formula  system  theory  remark  quadrupole coupling C_Q of ⁷¹Ga [MHz]  field-gradient asymmetry η
low-density amorphous InGaZnO4 (5.24 g/cm³)  Ga atom (neighbours O at 1.82, 1.84 and 1.90 Å; H at 1.56 Å; nearest metal Zn at 3.09 Å; 1.56 Å from the defect) at interstitial H (charge -1; as H on metal; nearest metals Ga at 1.6 Å, Zn at 3.1 Å, Zn at 3.2 Å, Ga at 3.2 Å and Zn at 3.3 Å)  HSE06 on r2SCAN geometries  such values missed their lab check; a learned potential made the glass; usually not the lowest form at this charge; the sign means little, as η is near 1  -24.3  1